Computed values

Calculations on In₂B₃P₃As₂ (R3m) with rev-vdW-DF2 yield a density of states within about 0.2 eV of the Fermi level of 0.284 states/eV per atom.
With r²SCAN, we obtain for Ti₄GaC₂Se (P6̄m2) a density of states within about 0.2 eV of the Fermi level of 0.259 states/eV per atom.
Calculations on Si₄CGe₃ (P4̄m2) with LDA yield a density of states within about 0.2 eV of the Fermi level of 0.065 states/eV per atom.
With PBEsol, we obtain for Mo₃W₂Ru (P4/mmm) (fixed Ta₃W₂Ru cell) a density of states within about 0.2 eV of the Fermi level of 1.006 states/eV per atom, a Drude plasma energy (mean over directions) of 4.593 eV, a Drude plasma energy (in the basal plane) of 4.808 eV, a Drude plasma energy (along c) of 4.130 eV, a resistivity times mean free path, ρλ (mean over directions) of 9.212 10⁻¹⁶ Ω m² and a resistivity times mean free path, ρλ (in the basal plane) of 8.075 10⁻¹⁶ Ω m².
Calculations on ZrV₂C (Cmcm) with mBEEF yield a density of states within about 0.2 eV of the Fermi level of 0.741 states/eV per atom.
With r²SCAN-L, we obtain for Ca₆Al₂C (C2/m) (fixed Ca₆Al₂O cell) a density of states within about 0.2 eV of the Fermi level of 1.114 states/eV per atom.
Calculations on SrCuSi₃ (I4mm) with OFR2 yield a density of states within about 0.2 eV of the Fermi level of 0.194 states/eV per atom.
With PBEsol, we obtain for RuPt (Pmma) a density of states within about 0.2 eV of the Fermi level of 1.530 states/eV per atom, a mean Fermi velocity of 3.111 10⁵ m/s, a Drude plasma energy (mean over directions) of 6.277 eV and a resistivity times mean free path, ρλ (mean over directions) of 5.341 10⁻¹⁶ Ω m².
Calculations on Ti2Pt2NiCuAl2 (P-4m2) (-3% uniaxial strain along [001]) with HSE06 yield a density of states within about 0.2 eV of the Fermi level of 0.387 states/eV per atom, an energy relative to the unstrained cell of 1.312 meV/atom and a uniaxial stress, positive in tension of -0.846 GPa.
Calculations on Pd2AuAl3 (P4/mmm) (on the lattice of Pd2NiAl3) with r²SCAN+rVV10 yield a density of states within about 0.2 eV of the Fermi level of 0.224 states/eV per atom.
With r²SCAN, we obtain for Sn₂Ge₅C (Cmm2) (+1.6% (100) biaxial strain) a density of states within about 0.2 eV of the Fermi level of 0.119 states/eV per atom, an energy relative to the unstrained cell of 5.537 meV/atom and a mean in-plane stress, positive in tension of 2.375 GPa.
With r²SCAN, we obtain for Mg₆AgSn (P4/mmm) (remark: doubtful) a density of states within about 0.2 eV of the Fermi level of 0.320 states/eV per atom.
Calculations on CsRbAuF₆ (Cm) (+3% (010) biaxial strain, out-of-plane dimension fixed) with r²SCAN+SOC (remark: doubtful: the average over energy may be far from the value at the Fermi level itself, and can even change the other way) yield a density of states within about 0.2 eV of the Fermi level of 0.605 states/eV per atom.
Calculations on CoPtGe (F4̄3m) with PBEsol yield a density of states within about 0.2 eV of the Fermi level of 0.576 states/eV per atom, a mean Fermi velocity of 5.006 10⁵ m/s, a shear modulus (Hill average) of 56.46 GPa, a Young's modulus (Hill average) of 154.7 GPa, an elastic constant C11 of 292.8 GPa and an elastic constant C12 of 150.2 GPa.
Calculations on Hf₂Zr₄B₃C (C2) with LDA yield a density of states within about 0.2 eV of the Fermi level of 0.637 states/eV per atom.
With rVV10, we obtain for La3N2 (R-3m) (on the lattice of Y3N2) a density of states within about 0.2 eV of the Fermi level of 0.420 states/eV per atom.